antifluorite Rb2Te (Fm-3m) was studied in r²SCANh, where its computed smallest direct gap equals 3.081 eV.